compound & space group & case & method & remark & result \\
\hline
ordered Ba$_{0.25}$Sr$_{0.75}$O & Cmmm & temperature: 300, mass of: Ba, mass: 87.6 & Boltzmann equation in r2SCAN, with Ba's mass set to 87.6 & - & average lattice thermal conductivity at room temperature (BTE, r2SCAN) with the atomic mass of one element changed 4.79 W/m-K; largest eigenvalue of κ$_{lat}$ (r2SCAN, phonon BTE, T = 300 K, one element's mass altered) 5.01 W/m-K; smallest principal component of the lattice thermal conductivity tensor at room temperature from the Boltzmann transport equation with r²SCAN and a modified mass for one element 4.52 W/m-K; ratio of maximum to minimum directional lattice thermal conductivity at room temperature from the Boltzmann transport equation with r2SCAN and an altered atomic mass for one element 1.11; κ$_{lat}$ (avg., isotopically pure, 300 K, r2SCAN-BTE, mass of one element modified) 4.80 W/m-K; mean relative phonon linewidth at room temperature (BTE, r2SCAN, one element's mass changed) 4.40 % \\
ordered MgTe$_{0.8}$S$_{0.2}$ & I$\bar{4}$ & temperature: 300, mass of: Mg, mass: 112.4 & Boltzmann equation in r2SCAN+rVV10, with Mg's mass set to 112.4 & - & average lattice thermal conductivity at room temperature (BTE, r2SCAN) with the atomic mass of one element changed 5.54 W/m-K; largest eigenvalue of κ$_{lat}$ (r2SCAN, phonon BTE, T = 300 K, one element's mass altered) 5.75 W/m-K; smallest principal component of the lattice thermal conductivity tensor at room temperature from the Boltzmann transport equation with r²SCAN and a modified mass for one element 5.12 W/m-K; ratio of maximum to minimum directional lattice thermal conductivity at room temperature from the Boltzmann transport equation with r2SCAN and an altered atomic mass for one element 1.12; κ$_{lat}$ (avg., isotopically pure, 300 K, r2SCAN-BTE, mass of one element modified) 5.72 W/m-K; mean relative phonon linewidth at room temperature (BTE, r2SCAN, one element's mass changed) 1.04 % \\
tetragonal BiOCl & P4/nmm & temperature: 300, mass of: Cl, mass: 126.9 & Boltzmann equation in r2SCAN+rVV10, with Cl's mass set to 126.9 & - & average lattice thermal conductivity at room temperature (BTE, r2SCAN) with the atomic mass of one element changed 3.92 W/m-K; largest eigenvalue of κ$_{lat}$ (r2SCAN, phonon BTE, T = 300 K, one element's mass altered) 5.29 W/m-K; smallest principal component of the lattice thermal conductivity tensor at room temperature from the Boltzmann transport equation with r²SCAN and a modified mass for one element 1.17 W/m-K; ratio of maximum to minimum directional lattice thermal conductivity at room temperature from the Boltzmann transport equation with r2SCAN and an altered atomic mass for one element 4.52; κ$_{lat}$ (avg., isotopically pure, 300 K, r2SCAN-BTE, mass of one element modified) 3.96 W/m-K; mean relative phonon linewidth at room temperature (BTE, r2SCAN, one element's mass changed) 3.00 % \\
NbLa$_2$KO$_6$ & C2/m & temperature: 300, mass of: K, mass: 137.3 & Boltzmann equation in r2SCAN, with K's mass set to 137.3 & - & average lattice thermal conductivity at room temperature (BTE, r2SCAN) with the atomic mass of one element changed 3.32 W/m-K; largest eigenvalue of κ$_{lat}$ (r2SCAN, phonon BTE, T = 300 K, one element's mass altered) 3.88 W/m-K; smallest principal component of the lattice thermal conductivity tensor at room temperature from the Boltzmann transport equation with r²SCAN and a modified mass for one element 2.83 W/m-K; ratio of maximum to minimum directional lattice thermal conductivity at room temperature from the Boltzmann transport equation with r2SCAN and an altered atomic mass for one element 1.37; κ$_{lat}$ (avg., isotopically pure, 300 K, r2SCAN-BTE, mass of one element modified) 3.33 W/m-K; mean relative phonon linewidth at room temperature (BTE, r2SCAN, one element's mass changed) 2.45 % \\
defect chalcopyrite Ga$_2$CdTe$_4$ & I$\bar{4}$ & temperature: 300, grain: 20, mass of: Cd, mass: 65.4 & Boltzmann equation in r2SCAN, with Cd's mass set to 65.4 & - & average lattice thermal conductivity at room temperature (BTE, r2SCAN) with the atomic mass of one element changed 4.11 W/m-K; largest eigenvalue of κ$_{lat}$ (r2SCAN, phonon BTE, T = 300 K, one element's mass altered) 4.81 W/m-K; smallest principal component of the lattice thermal conductivity tensor at room temperature from the Boltzmann transport equation with r²SCAN and a modified mass for one element 3.77 W/m-K; ratio of maximum to minimum directional lattice thermal conductivity at room temperature from the Boltzmann transport equation with r2SCAN and an altered atomic mass for one element 1.28; κ$_{lat}$ (avg., isotopically pure, 300 K, r2SCAN-BTE, mass of one element modified) 4.18 W/m-K; mean relative phonon linewidth at room temperature (BTE, r2SCAN, one element's mass changed) 1.04 % \\
HgMg$_2$Te$_3$ & Imm2 & temperature: 300, mass of: Hg, mass: 24.3 & Boltzmann equation in r2SCAN+rVV10, with Hg's mass set to 24.3 & - & average lattice thermal conductivity at room temperature (BTE, r2SCAN) with the atomic mass of one element changed 4.05 W/m-K; largest eigenvalue of κ$_{lat}$ (r2SCAN, phonon BTE, T = 300 K, one element's mass altered) 4.52 W/m-K; smallest principal component of the lattice thermal conductivity tensor at room temperature from the Boltzmann transport equation with r²SCAN and a modified mass for one element 3.66 W/m-K; ratio of maximum to minimum directional lattice thermal conductivity at room temperature from the Boltzmann transport equation with r2SCAN and an altered atomic mass for one element 1.24; κ$_{lat}$ (avg., isotopically pure, 300 K, r2SCAN-BTE, mass of one element modified) 4.12 W/m-K; mean relative phonon linewidth at room temperature (BTE, r2SCAN, one element's mass changed) 3.10 % \\
In$_8$Ba$_8$O$_{19}$ & Cm & temperature: 300, mass of: Ba, mass: 226.0 & Boltzmann equation in r2SCAN, with Ba's mass set to 226 & - & average lattice thermal conductivity at room temperature (BTE, r2SCAN) with the atomic mass of one element changed 1.79 W/m-K; largest eigenvalue of κ$_{lat}$ (r2SCAN, phonon BTE, T = 300 K, one element's mass altered) 2.04 W/m-K; smallest principal component of the lattice thermal conductivity tensor at room temperature from the Boltzmann transport equation with r²SCAN and a modified mass for one element 1.58 W/m-K; ratio of maximum to minimum directional lattice thermal conductivity at room temperature from the Boltzmann transport equation with r2SCAN and an altered atomic mass for one element 1.29; κ$_{lat}$ (avg., isotopically pure, 300 K, r2SCAN-BTE, mass of one element modified) 1.79 W/m-K; mean relative phonon linewidth at room temperature (BTE, r2SCAN, one element's mass changed) 3.99 % \\
SnLi$_2$SeS$_2$ & Cmc2$_1$ & temperature: 300, mass of: Li, mass: 107.9 & Boltzmann equation in r2SCAN+rVV10, with Li's mass set to 107.9 & - & average lattice thermal conductivity at room temperature (BTE, r2SCAN) with the atomic mass of one element changed 2.70 W/m-K; largest eigenvalue of κ$_{lat}$ (r2SCAN, phonon BTE, T = 300 K, one element's mass altered) 2.91 W/m-K; smallest principal component of the lattice thermal conductivity tensor at room temperature from the Boltzmann transport equation with r²SCAN and a modified mass for one element 2.59 W/m-K; ratio of maximum to minimum directional lattice thermal conductivity at room temperature from the Boltzmann transport equation with r2SCAN and an altered atomic mass for one element 1.12; κ$_{lat}$ (avg., isotopically pure, 300 K, r2SCAN-BTE, mass of one element modified) 2.79 W/m-K; mean relative phonon linewidth at room temperature (BTE, r2SCAN, one element's mass changed) 2.30 % \\
BeMgTe$_2$ & I$\bar{4}$2d & temperature: 300, mass of: Mg, mass: 112.4 & Boltzmann equation in r2SCAN, with Mg's mass set to 112.4 & - & average lattice thermal conductivity at room temperature (BTE, r2SCAN) with the atomic mass of one element changed 7.40 W/m-K; largest eigenvalue of κ$_{lat}$ (r2SCAN, phonon BTE, T = 300 K, one element's mass altered) 7.81 W/m-K; smallest principal component of the lattice thermal conductivity tensor at room temperature from the Boltzmann transport equation with r²SCAN and a modified mass for one element 6.57 W/m-K; ratio of maximum to minimum directional lattice thermal conductivity at room temperature from the Boltzmann transport equation with r2SCAN and an altered atomic mass for one element 1.19; κ$_{lat}$ (avg., isotopically pure, 300 K, r2SCAN-BTE, mass of one element modified) 7.76 W/m-K; mean relative phonon linewidth at room temperature (BTE, r2SCAN, one element's mass changed) 0.68 % \\
HgMg$_2$Se$_3$ & Cc & temperature: 300, mass of: Hg, mass: 112.4 & Boltzmann equation in r2SCAN+rVV10, with Hg's mass set to 112.4 & - & average lattice thermal conductivity at room temperature (BTE, r2SCAN) with the atomic mass of one element changed 1.62 W/m-K; largest eigenvalue of κ$_{lat}$ (r2SCAN, phonon BTE, T = 300 K, one element's mass altered) 1.82 W/m-K; smallest principal component of the lattice thermal conductivity tensor at room temperature from the Boltzmann transport equation with r²SCAN and a modified mass for one element 1.47 W/m-K; ratio of maximum to minimum directional lattice thermal conductivity at room temperature from the Boltzmann transport equation with r2SCAN and an altered atomic mass for one element 1.24; κ$_{lat}$ (avg., isotopically pure, 300 K, r2SCAN-BTE, mass of one element modified) 1.64 W/m-K; mean relative phonon linewidth at room temperature (BTE, r2SCAN, one element's mass changed) 2.54 % \\
hexagonal GaInO$_3$ & P6$_3$/mmc & temperature: 300, mass of: Ga, mass: 190.0 & Boltzmann equation in r2SCAN, with Ga's mass set to 190 & - & average lattice thermal conductivity at room temperature (BTE, r2SCAN) with the atomic mass of one element changed 21.36 W/m-K; largest eigenvalue of κ$_{lat}$ (r2SCAN, phonon BTE, T = 300 K, one element's mass altered) 22.64 W/m-K; smallest principal component of the lattice thermal conductivity tensor at room temperature from the Boltzmann transport equation with r²SCAN and a modified mass for one element 18.79 W/m-K; ratio of maximum to minimum directional lattice thermal conductivity at room temperature from the Boltzmann transport equation with r2SCAN and an altered atomic mass for one element 1.20; κ$_{lat}$ (avg., isotopically pure, 300 K, r2SCAN-BTE, mass of one element modified) 21.71 W/m-K; mean relative phonon linewidth at room temperature (BTE, r2SCAN, one element's mass changed) 1.64 % \\
WMg$_3$N$_4$ & Pmn2$_1$ & temperature: 300, mass of: W, mass: 24.3 & Boltzmann equation in r2SCAN, with W's mass set to 24.3 & - & average lattice thermal conductivity at room temperature (BTE, r2SCAN) with the atomic mass of one element changed 43.88 W/m-K; largest eigenvalue of κ$_{lat}$ (r2SCAN, phonon BTE, T = 300 K, one element's mass altered) 47.23 W/m-K; smallest principal component of the lattice thermal conductivity tensor at room temperature from the Boltzmann transport equation with r²SCAN and a modified mass for one element 40.05 W/m-K; ratio of maximum to minimum directional lattice thermal conductivity at room temperature from the Boltzmann transport equation with r2SCAN and an altered atomic mass for one element 1.18; κ$_{lat}$ (avg., isotopically pure, 300 K, r2SCAN-BTE, mass of one element modified) 46.42 W/m-K; mean relative phonon linewidth at room temperature (BTE, r2SCAN, one element's mass changed) 0.63 % \\
SnAlCuSe$_4$ & I$\bar{4}$ & temperature: 300, mass of: Cu, mass: 160.0 & Boltzmann equation in r2SCAN+rVV10, with Cu's mass set to 160 & - & average lattice thermal conductivity at room temperature (BTE, r2SCAN) with the atomic mass of one element changed 3.79 W/m-K; largest eigenvalue of κ$_{lat}$ (r2SCAN, phonon BTE, T = 300 K, one element's mass altered) 4.04 W/m-K; smallest principal component of the lattice thermal conductivity tensor at room temperature from the Boltzmann transport equation with r²SCAN and a modified mass for one element 3.67 W/m-K; ratio of maximum to minimum directional lattice thermal conductivity at room temperature from the Boltzmann transport equation with r2SCAN and an altered atomic mass for one element 1.10; κ$_{lat}$ (avg., isotopically pure, 300 K, r2SCAN-BTE, mass of one element modified) 3.84 W/m-K; mean relative phonon linewidth at room temperature (BTE, r2SCAN, one element's mass changed) 1.59 % \\
Hf$_7$Ba$_2$O$_{16}$ & R$\bar{3}$ & temperature: 300, mass of: Ba, mass: 40.1 & Boltzmann equation in r2SCAN, with Ba's mass set to 40.1 & - & average lattice thermal conductivity at room temperature (BTE, r2SCAN) with the atomic mass of one element changed 3.98 W/m-K; largest eigenvalue of κ$_{lat}$ (r2SCAN, phonon BTE, T = 300 K, one element's mass altered) 4.92 W/m-K; smallest principal component of the lattice thermal conductivity tensor at room temperature from the Boltzmann transport equation with r²SCAN and a modified mass for one element 3.52 W/m-K; ratio of maximum to minimum directional lattice thermal conductivity at room temperature from the Boltzmann transport equation with r2SCAN and an altered atomic mass for one element 1.40; κ$_{lat}$ (avg., isotopically pure, 300 K, r2SCAN-BTE, mass of one element modified) 3.99 W/m-K; mean relative phonon linewidth at room temperature (BTE, r2SCAN, one element's mass changed) 2.56 % \\
Ho3ScO6 & R-3 & temperature: 300, mass of: Sc, mass: 164.9 & Boltzmann equation in r2SCAN, with Sc's mass set to 164.9 & - & average lattice thermal conductivity at room temperature (BTE, r2SCAN) with the atomic mass of one element changed 12.27 W/m-K; largest eigenvalue of κ$_{lat}$ (r2SCAN, phonon BTE, T = 300 K, one element's mass altered) 12.62 W/m-K; smallest principal component of the lattice thermal conductivity tensor at room temperature from the Boltzmann transport equation with r²SCAN and a modified mass for one element 11.57 W/m-K; ratio of maximum to minimum directional lattice thermal conductivity at room temperature from the Boltzmann transport equation with r2SCAN and an altered atomic mass for one element 1.09; κ$_{lat}$ (avg., isotopically pure, 300 K, r2SCAN-BTE, mass of one element modified) 12.27 W/m-K; mean relative phonon linewidth at room temperature (BTE, r2SCAN, one element's mass changed) 1.50 % \\
ordered ZnTe$_{0.5}$Se$_{0.5}$ & R3m & temperature: 300, grain: 20, mass of: Zn, mass: 24.3 & Boltzmann equation in r2SCAN+rVV10, with Zn's mass set to 24.3 & - & average lattice thermal conductivity at room temperature (BTE, r2SCAN) with the atomic mass of one element changed 18.52 W/m-K; largest eigenvalue of κ$_{lat}$ (r2SCAN, phonon BTE, T = 300 K, one element's mass altered) 19.42 W/m-K; smallest principal component of the lattice thermal conductivity tensor at room temperature from the Boltzmann transport equation with r²SCAN and a modified mass for one element 16.71 W/m-K; ratio of maximum to minimum directional lattice thermal conductivity at room temperature from the Boltzmann transport equation with r2SCAN and an altered atomic mass for one element 1.16; κ$_{lat}$ (avg., isotopically pure, 300 K, r2SCAN-BTE, mass of one element modified) 19.71 W/m-K; mean relative phonon linewidth at room temperature (BTE, r2SCAN, one element's mass changed) 0.84 % \\
MgHgTe2 & I-42d & temperature: 300, mass of: Hg, mass: 24.3 & Boltzmann equation in r2SCAN+rVV10, with Hg's mass set to 24.3 & - & average lattice thermal conductivity at room temperature (BTE, r2SCAN) with the atomic mass of one element changed 1.91 W/m-K; largest eigenvalue of κ$_{lat}$ (r2SCAN, phonon BTE, T = 300 K, one element's mass altered) 1.98 W/m-K; smallest principal component of the lattice thermal conductivity tensor at room temperature from the Boltzmann transport equation with r²SCAN and a modified mass for one element 1.77 W/m-K; ratio of maximum to minimum directional lattice thermal conductivity at room temperature from the Boltzmann transport equation with r2SCAN and an altered atomic mass for one element 1.12; κ$_{lat}$ (avg., isotopically pure, 300 K, r2SCAN-BTE, mass of one element modified) 1.93 W/m-K; mean relative phonon linewidth at room temperature (BTE, r2SCAN, one element's mass changed) 4.55 % \\
Zn$_2$MgS$_3$ & Cmc2$_1$ & temperature: 300, grain: 20, mass of: Mg, mass: 9.0 & Boltzmann equation in r2SCAN, with Mg's mass set to 9 & - & average lattice thermal conductivity at room temperature (BTE, r2SCAN) with the atomic mass of one element changed 14.26 W/m-K; largest eigenvalue of κ$_{lat}$ (r2SCAN, phonon BTE, T = 300 K, one element's mass altered) 15.49 W/m-K; smallest principal component of the lattice thermal conductivity tensor at room temperature from the Boltzmann transport equation with r²SCAN and a modified mass for one element 13.24 W/m-K; ratio of maximum to minimum directional lattice thermal conductivity at room temperature from the Boltzmann transport equation with r2SCAN and an altered atomic mass for one element 1.17; κ$_{lat}$ (avg., isotopically pure, 300 K, r2SCAN-BTE, mass of one element modified) 14.80 W/m-K; mean relative phonon linewidth at room temperature (BTE, r2SCAN, one element's mass changed) 1.05 % \\
InGeSe3 & P-31m & temperature: 300, mass of: Se, mass: 127.6 & Boltzmann equation in r2SCAN+rVV10, with Se's mass set to 127.6 & - & average lattice thermal conductivity at room temperature (BTE, r2SCAN) with the atomic mass of one element changed 3.25 W/m-K; largest eigenvalue of κ$_{lat}$ (r2SCAN, phonon BTE, T = 300 K, one element's mass altered) 4.33 W/m-K; smallest principal component of the lattice thermal conductivity tensor at room temperature from the Boltzmann transport equation with r²SCAN and a modified mass for one element 1.11 W/m-K; ratio of maximum to minimum directional lattice thermal conductivity at room temperature from the Boltzmann transport equation with r2SCAN and an altered atomic mass for one element 3.89; κ$_{lat}$ (avg., isotopically pure, 300 K, r2SCAN-BTE, mass of one element modified) 3.31 W/m-K; mean relative phonon linewidth at room temperature (BTE, r2SCAN, one element's mass changed) 1.82 % \\
Mg2Si2AsP3 & C2 & temperature: 300, mass of: Mg, mass: 112.4 & Boltzmann equation in r2SCAN, with Mg's mass set to 112.4 & - & average lattice thermal conductivity at room temperature (BTE, r2SCAN) with the atomic mass of one element changed 11.95 W/m-K; largest eigenvalue of κ$_{lat}$ (r2SCAN, phonon BTE, T = 300 K, one element's mass altered) 12.45 W/m-K; smallest principal component of the lattice thermal conductivity tensor at room temperature from the Boltzmann transport equation with r²SCAN and a modified mass for one element 11.54 W/m-K; ratio of maximum to minimum directional lattice thermal conductivity at room temperature from the Boltzmann transport equation with r2SCAN and an altered atomic mass for one element 1.08; κ$_{lat}$ (avg., isotopically pure, 300 K, r2SCAN-BTE, mass of one element modified) 12.81 W/m-K; mean relative phonon linewidth at room temperature (BTE, r2SCAN, one element's mass changed) 0.72 % \\
Ti$_2$BaO$_5$ & C2 & temperature: 300, mass of: Ba, mass: 226.0 & Boltzmann equation in r2SCAN, with Ba's mass set to 226 & - & average lattice thermal conductivity at room temperature (BTE, r2SCAN) with the atomic mass of one element changed 2.63 W/m-K; largest eigenvalue of κ$_{lat}$ (r2SCAN, phonon BTE, T = 300 K, one element's mass altered) 3.03 W/m-K; smallest principal component of the lattice thermal conductivity tensor at room temperature from the Boltzmann transport equation with r²SCAN and a modified mass for one element 2.21 W/m-K; ratio of maximum to minimum directional lattice thermal conductivity at room temperature from the Boltzmann transport equation with r2SCAN and an altered atomic mass for one element 1.37; κ$_{lat}$ (avg., isotopically pure, 300 K, r2SCAN-BTE, mass of one element modified) 2.63 W/m-K; mean relative phonon linewidth at room temperature (BTE, r2SCAN, one element's mass changed) 3.72 % \\
V$_3$ScO$_9$ & P2$_1$/m & temperature: 300, mass of: Sc, mass: 138.9 & Boltzmann equation in r2SCAN, with Sc's mass set to 138.9 & - & average lattice thermal conductivity at room temperature (BTE, r2SCAN) with the atomic mass of one element changed 3.34 W/m-K; largest eigenvalue of κ$_{lat}$ (r2SCAN, phonon BTE, T = 300 K, one element's mass altered) 3.98 W/m-K; smallest principal component of the lattice thermal conductivity tensor at room temperature from the Boltzmann transport equation with r²SCAN and a modified mass for one element 2.92 W/m-K; ratio of maximum to minimum directional lattice thermal conductivity at room temperature from the Boltzmann transport equation with r2SCAN and an altered atomic mass for one element 1.36; κ$_{lat}$ (avg., isotopically pure, 300 K, r2SCAN-BTE, mass of one element modified) 3.34 W/m-K; mean relative phonon linewidth at room temperature (BTE, r2SCAN, one element's mass changed) 2.36 % \\
NiY$_2$BaO$_5$ & Immm & temperature: 300, mass of: Ba, mass: 34.0 & Boltzmann equation in r2SCAN, with Ba's mass set to 34 & without scattering by spins & average lattice thermal conductivity at room temperature (BTE, r2SCAN) with the atomic mass of one element changed 4.03 W/m-K; largest eigenvalue of κ$_{lat}$ (r2SCAN, phonon BTE, T = 300 K, one element's mass altered) 4.79 W/m-K; smallest principal component of the lattice thermal conductivity tensor at room temperature from the Boltzmann transport equation with r²SCAN and a modified mass for one element 3.48 W/m-K; ratio of maximum to minimum directional lattice thermal conductivity at room temperature from the Boltzmann transport equation with r2SCAN and an altered atomic mass for one element 1.37; κ$_{lat}$ (avg., isotopically pure, 300 K, r2SCAN-BTE, mass of one element modified) 4.04 W/m-K; κ$_L$ along a at room temperature (BTE, r2SCAN, one element's mass modified) 4.79 W/m-K \\
Ag2InGaTe4 & I-4 & temperature: 300, mass of: Ag, mass: 63.5 & Boltzmann equation in r2SCAN+rVV10, with Ag's mass set to 63.5 & - & average lattice thermal conductivity at room temperature (BTE, r2SCAN) with the atomic mass of one element changed 1.84 W/m-K; largest eigenvalue of κ$_{lat}$ (r2SCAN, phonon BTE, T = 300 K, one element's mass altered) 1.89 W/m-K; smallest principal component of the lattice thermal conductivity tensor at room temperature from the Boltzmann transport equation with r²SCAN and a modified mass for one element 1.74 W/m-K; ratio of maximum to minimum directional lattice thermal conductivity at room temperature from the Boltzmann transport equation with r2SCAN and an altered atomic mass for one element 1.09; κ$_{lat}$ (avg., isotopically pure, 300 K, r2SCAN-BTE, mass of one element modified) 1.85 W/m-K; mean relative phonon linewidth at room temperature (BTE, r2SCAN, one element's mass changed) 3.49 % \\
ordered Sc$_{1.5}$In$_{0.5}$N & P6$_3$/mmc & temperature: 300, mass of: In, mass: 45.0 & Boltzmann equation in r2SCAN, with In's mass set to 45 & without scattering by electrons; metallic, and in good metals electrons carry most of the heat; the lattice part leaves out scattering by electrons, so may be too high & average lattice thermal conductivity at room temperature (BTE, r2SCAN) with the atomic mass of one element changed 15.29 W/m-K; largest eigenvalue of κ$_{lat}$ (r2SCAN, phonon BTE, T = 300 K, one element's mass altered) 19.38 W/m-K; smallest principal component of the lattice thermal conductivity tensor at room temperature from the Boltzmann transport equation with r²SCAN and a modified mass for one element 7.11 W/m-K; ratio of maximum to minimum directional lattice thermal conductivity at room temperature from the Boltzmann transport equation with r2SCAN and an altered atomic mass for one element 2.72; κ$_{lat}$ (avg., isotopically pure, 300 K, r2SCAN-BTE, mass of one element modified) 15.31 W/m-K; κ$_L$ along a at room temperature (BTE, r2SCAN, one element's mass modified) 19.38 W/m-K \\
TiSc$_2$O$_5$ & Cmc2$_1$ & temperature: 300, mass of: Ti, mass: 300.0 & Boltzmann equation in r2SCAN, with Ti's mass set to 300 & - & average lattice thermal conductivity at room temperature (BTE, r2SCAN) with the atomic mass of one element changed 6.72 W/m-K; largest eigenvalue of κ$_{lat}$ (r2SCAN, phonon BTE, T = 300 K, one element's mass altered) 8.87 W/m-K; smallest principal component of the lattice thermal conductivity tensor at room temperature from the Boltzmann transport equation with r²SCAN and a modified mass for one element 5.06 W/m-K; ratio of maximum to minimum directional lattice thermal conductivity at room temperature from the Boltzmann transport equation with r2SCAN and an altered atomic mass for one element 1.75; κ$_{lat}$ (avg., isotopically pure, 300 K, r2SCAN-BTE, mass of one element modified) 6.79 W/m-K; mean relative phonon linewidth at room temperature (BTE, r2SCAN, one element's mass changed) 2.62 % \\
Cd$_2$CaO$_3$ & Cmcm & temperature: 300, mass of: Ca, mass: 24.3 & Boltzmann equation in r2SCAN, with Ca's mass set to 24.3 & - & average lattice thermal conductivity at room temperature (BTE, r2SCAN) with the atomic mass of one element changed 11.72 W/m-K; largest eigenvalue of κ$_{lat}$ (r2SCAN, phonon BTE, T = 300 K, one element's mass altered) 18.88 W/m-K; smallest principal component of the lattice thermal conductivity tensor at room temperature from the Boltzmann transport equation with r²SCAN and a modified mass for one element 8.06 W/m-K; ratio of maximum to minimum directional lattice thermal conductivity at room temperature from the Boltzmann transport equation with r2SCAN and an altered atomic mass for one element 2.34; κ$_{lat}$ (avg., isotopically pure, 300 K, r2SCAN-BTE, mass of one element modified) 11.90 W/m-K; mean relative phonon linewidth at room temperature (BTE, r2SCAN, one element's mass changed) 2.63 % \\
AlNaPH & P6$_3$mc & temperature: 300, mass of: Na, mass: 3.0 & Boltzmann equation in r2SCAN+rVV10, with Na's mass set to 3 & - & average lattice thermal conductivity at room temperature (BTE, r2SCAN) with the atomic mass of one element changed 10.72 W/m-K; largest eigenvalue of κ$_{lat}$ (r2SCAN, phonon BTE, T = 300 K, one element's mass altered) 14.38 W/m-K; smallest principal component of the lattice thermal conductivity tensor at room temperature from the Boltzmann transport equation with r²SCAN and a modified mass for one element 3.40 W/m-K; ratio of maximum to minimum directional lattice thermal conductivity at room temperature from the Boltzmann transport equation with r2SCAN and an altered atomic mass for one element 4.23; κ$_{lat}$ (avg., isotopically pure, 300 K, r2SCAN-BTE, mass of one element modified) 10.73 W/m-K; mean relative phonon linewidth at room temperature (BTE, r2SCAN, one element's mass changed) 3.25 % \\
orthorhombic SiAs$_2$ & Pbam & temperature: 300, mass of: Si, mass: 72.6 & Boltzmann equation in r2SCAN+rVV10, with Si's mass set to 72.6 & - & average lattice thermal conductivity at room temperature (BTE, r2SCAN) with the atomic mass of one element changed 14.70 W/m-K; largest eigenvalue of κ$_{lat}$ (r2SCAN, phonon BTE, T = 300 K, one element's mass altered) 37.14 W/m-K; smallest principal component of the lattice thermal conductivity tensor at room temperature from the Boltzmann transport equation with r²SCAN and a modified mass for one element 1.65 W/m-K; ratio of maximum to minimum directional lattice thermal conductivity at room temperature from the Boltzmann transport equation with r2SCAN and an altered atomic mass for one element 22.46; κ$_{lat}$ (avg., isotopically pure, 300 K, r2SCAN-BTE, mass of one element modified) 14.95 W/m-K; mean relative phonon linewidth at room temperature (BTE, r2SCAN, one element's mass changed) 0.39 % \\
ordered BeTe$_{0.6}$Se$_{0.4}$ & C2 & temperature: 300, mass of: Se, mass: 32.1 & Boltzmann equation in r2SCAN, with Se's mass set to 32.1 & - & average lattice thermal conductivity at room temperature (BTE, r2SCAN) with the atomic mass of one element changed 29.11 W/m-K; largest eigenvalue of κ$_{lat}$ (r2SCAN, phonon BTE, T = 300 K, one element's mass altered) 31.65 W/m-K; smallest principal component of the lattice thermal conductivity tensor at room temperature from the Boltzmann transport equation with r²SCAN and a modified mass for one element 27.72 W/m-K; ratio of maximum to minimum directional lattice thermal conductivity at room temperature from the Boltzmann transport equation with r2SCAN and an altered atomic mass for one element 1.14; κ$_{lat}$ (avg., isotopically pure, 300 K, r2SCAN-BTE, mass of one element modified) 33.72 W/m-K; mean relative phonon linewidth at room temperature (BTE, r2SCAN, one element's mass changed) 0.37 % \\
Mg$_2$GeO$_4$ & Fd$\bar{3}$m & temperature: 300, grain: 50, mass of: Ge, mass: 28.1 & Boltzmann equation in r2SCAN, with Ge's mass set to 28.1 & - & average lattice thermal conductivity at room temperature (BTE, r2SCAN) with the atomic mass of one element changed 42.45 W/m-K; largest eigenvalue of κ$_{lat}$ (r2SCAN, phonon BTE, T = 300 K, one element's mass altered) 42.45 W/m-K; smallest principal component of the lattice thermal conductivity tensor at room temperature from the Boltzmann transport equation with r²SCAN and a modified mass for one element 42.45 W/m-K; ratio of maximum to minimum directional lattice thermal conductivity at room temperature from the Boltzmann transport equation with r2SCAN and an altered atomic mass for one element 1.00; κ$_{lat}$ (avg., isotopically pure, 300 K, r2SCAN-BTE, mass of one element modified) 44.44 W/m-K; mean relative phonon linewidth at room temperature (BTE, r2SCAN, one element's mass changed) 0.71 % \\
BiAlCdTe & R3m & temperature: 300, mass of: Bi, mass: 75.0 & Boltzmann equation in r2SCAN+rVV10, with Bi's mass set to 75 & - & average lattice thermal conductivity at room temperature (BTE, r2SCAN) with the atomic mass of one element changed 6.21 W/m-K; largest eigenvalue of κ$_{lat}$ (r2SCAN, phonon BTE, T = 300 K, one element's mass altered) 6.60 W/m-K; smallest principal component of the lattice thermal conductivity tensor at room temperature from the Boltzmann transport equation with r²SCAN and a modified mass for one element 5.42 W/m-K; ratio of maximum to minimum directional lattice thermal conductivity at room temperature from the Boltzmann transport equation with r2SCAN and an altered atomic mass for one element 1.22; κ$_{lat}$ (avg., isotopically pure, 300 K, r2SCAN-BTE, mass of one element modified) 6.29 W/m-K; mean relative phonon linewidth at room temperature (BTE, r2SCAN, one element's mass changed) 1.30 % \\